{"formula": "Ni3In2Se2", "sg": "R-3m", "xc": "r2SCAN", "volume per atom [A^3/atom]": 17.1}
{"formula": "NaSnAsTe", "sg": "Pca21", "xc": "r2SCAN", "magnetization M [μB per atom]": 0.00}
{"formula": "TlZrS2", "sg": "No. 166", "xc": "r2SCAN", "calculated band-gap energy [eV]": 0.00}
{"formula": "CuGa2PSe2", "sg": "No. 119", "xc": "HSE06", "calculated band-gap energy [eV]": 1.28}
{"formula": "Rb2PdTe2", "sg": "No. 71", "xc": "r2SCAN+rVV10", "volume per atom [A^3/atom]": 36.9}
{"formula": "CaLu2Se4", "sg": "P2/m", "xc": "r2SCAN+rVV10", "formation energy from the elements [eV/atom]": -2.15}
{"formula": "FeOsIr4", "sg": "P4/mmm", "xc": "r2SCAN", "volume per atom [A^3/atom]": 13.8}
{"formula": "La2MgCu2", "sg": "Cmmm", "xc": "r2SCAN", "ρ [g/cm3]": 5.72, "energy relative to competing phases [meV per atom]": -7, "E_coh per atom [eV/atom]": 3.65, "DOS(EF) [per eV per atom]": 0.73}
{"formula": "GeSi2O6", "sg": "No. 14", "xc": "HSE06", "calculated band-gap energy [eV]": 6.49}
{"formula": "DyOs3B2", "sg": "No. 191", "xc": "r2SCAN", "B0 [GPa]": 275}
{"formula": "Ba2LuNbO6", "sg": "No. 225", "xc": "r2SCAN", "εs": 45.8}
{"formula": "Ca4Ga2As2S3", "sg": "No. 166", "xc": "PBEsol", "formation energy from the elements [eV/atom]": -1.50}